| formula | system | method | remark | oxygen–aluminum bond length [angstrom] | O–Hf(ads) bond length [angstrom] |
|---|---|---|---|---|---|
| bare α-Al2O3 (0001) substrate | surface O atom (bonded to Al, and to Hf of the adsorbate; 2.1 Å above the adsorbate-free surface's top heavy atom) beside the adsorbed product of the step HfCl3* → HfCl2* + Cl* (earlier: HfCl4 dissociates at its bond to Cl), coverage 0.73 per nm² | r²SCAN+rVV10 | the product may have lower forms | 1.75 | 1.91 |